Computed values

## orthorhombic Ta2RuCu (space group Cmmm)
HSE06 results
volume per atom: 15.3 A^3/atom

## KLaS2 (space group R-3m), +1.5% uniaxial strain along [1-100]
HSE06 results
lowest zone-center optical phonon frequency (negative if imaginary): 88.96 cm-1

## Sr4Y3Sc5O16 (space group Pm)
r2SCAN results
volume per atom: 13.3 A^3/atom

## hexagonal CaCdAsH (space group P6_3mc)
SevenNet-0 (machine-learned potential) results
bulk elastic modulus: 42 GPa

## tetragonal MgCd2S2Se (space group I-4m2), +1.6% (001) biaxial strain
PET-MAD-S 1.6 (machine-learned potential) results
strain energy: 1.779 meV per atom
average in-plane stress (tensile positive): 0.695 GPa

## Cs2Li2OIBr (space group I4mm)
r2SCAN results
remark: without LO-TO splitting
ω_max(Γ): 400 cm-1

## tetragonal Ti2HfBi (space group P4/mmm)
HSE06 results
stiffness matrix element C13: 75.12 GPa
stiffness matrix element C33: 191.9 GPa
stiffness matrix element C44: 84.73 GPa
Poisson's ratio (Voigt–Reuss–Hill average): 0.285

## tetragonal ordered Ba0.5Sr1.5Zn (space group P4mm), +2% strain along the [001] axis, no transverse cell relaxation
HSE06 results
lowest zone-center optical phonon frequency (negative if imaginary): 28.33 cm-1

## rhombohedral MgHg6Te7 (space group R3m), ε_[0001] = +1.6%, uniaxial
PET-MAD-S 1.6+D3(BJ) (machine-learned potential) results
lowest zone-center optical phonon frequency (negative if imaginary): 12.94 cm-1

## tetragonal Cs2CaI4 (space group I4/mmm), +1.6% (001) biaxial strain
PET-MAD-S 1.6 (machine-learned potential) results
volume per atom: 53.1 A^3/atom

## trigonal RbTlS (space group P3m1)
PBEsol results
formation energy per atom: -0.69 eV per atom

## Al6PAs4Sb (space group Pmm2)
GFN1-xTB (tight binding) results
volume per atom: 22.2 A^3/atom

## orthorhombic OsP4 (space group C222_1)
OFR2 results
calculated lowest direct bandgap: 1.116 eV
measured: OsP4 (h, triclinic, P-1): band gap = 0.6 eV (powder, 450 to 500 K, thermal gap, twice the resistivity activation energy, resistivity vs temperature)

## orthorhombic MgZr2In (space group Fmmm)
MACE-MPA-0 (machine-learned potential) results
remark: doubtful: the cell and its end members may not have kept one structure
mixing enthalpy with respect to I4/mmm MgZr3 and I4/mmm MgIn3: -189.3 meV per atom

## tetragonal ordered TiPtGe0.5Si0.5 (space group P-4m2)
r2SCAN results
formation energy per atom: -1.03 eV per atom

## HfNiCu (space group I4mm)
MACE-MPA-0 (machine-learned potential) results
bulk elastic modulus: 144 GPa

## trigonal HgSe (space group P3_221), ε_[1-100] = -0.75%, uniaxial
PBEsol results
lowest zone-center optical phonon frequency (negative if imaginary): 26.57 cm-1

## triclinic ordered Zn0.25Cd0.75AsP (space group P1)
PET-MAD-S 1.6 (machine-learned potential) results
transverse elastic wave velocity in the polycrystal: 2.189 km s⁻¹
Debye temperature from elastic constants: 254.9 K

## hexagonal LiTiNO (space group P-6m2)
rMS-RPBEl results
volume per atom: 10.3 A^3/atom

## Fr2AsOF5 (space group I4mm)
r²SCAN+D3(BJ) results
remark: doubtful: it includes the strain energy of another functional's geometry
formation energy per atom: -2.54 eV per atom

## tetragonal BSi2P (space group I-42d)
PBEsol results
bulk elastic modulus: 124 GPa

## rhombohedral LiCdP (space group R-3m)
r2SCAN results
remark: doubtful: two programs disagree under PBEsol
harmonic average of the effective mass of holes over crystal directions: 0.264 m₀

## Y6Cr2InN3 (space group C2/m)
LDA results
remark: not the ground state
near-Fermi-level density of states (DOS, window half-width ≈ 0.4 eV): 0.701 states/eV per atom
electron spin polarization in an energy window around EF: 2.59 %
largest local spin magnetic moment μ_spin: 4.170 μB

## orthorhombic TaRh (space group Pmma), same cell size and shape as MoRh
HSE06 results
near-Fermi-level density of states (DOS, window half-width ≈ 0.2 eV): 0.546 states/eV per atom
Fermi velocity averaged over the Fermi surface: 5.940 10⁵ m/s

## tetragonal ZnGa2Te4 (space group P-42m)
AM05 results
volume per atom: 30.0 A^3/atom

## rhombohedral CdSe (space group R3m), ε_[1-100] = -1%, uniaxial
r²SCAN+rVV10 results
calculated band gap Eg: 1.00 eV
measured: unstrained CdSe (phase not stated): band gap = 1.74 eV (bulk, direct)

## tetragonal TaFePtPd (space group I-4m2)
PBEsol results
net spin moment: 0.46 μB/atom

## tetragonal ordered Mg0.25Cd0.25Hg0.5Te (space group P-42m)
HISS results
calculated band gap Eg: 1.41 eV

## tetragonal MgCuP (space group P4/nmm)
r2SCAN results
volume per atom: 14.9 A^3/atom

## tetragonal BaAuAlGe2 (space group I4mm)
r2SCAN results
room-temperature resistivity: 15.3 μΩ·cm

## cubic PtGe2 (space group Fm-3m)
PBEsol results
near-Fermi-level density of states (DOS, window half-width ≈ 0.2 eV): 0.433 states/eV per atom
Fermi velocity averaged over the Fermi surface: 7.214 10⁵ m/s
Hill-averaged shear modulus GH: 16.21 GPa
Young's modulus (Voigt–Reuss–Hill average): 46.81 GPa
stiffness matrix element C11: 163.8 GPa
stiffness matrix element C12: 127.3 GPa

## tetragonal NaLi2F3 (space group I4/mmm)
RPA@r²SCAN results
formation energy per atom: -2.98 eV per atom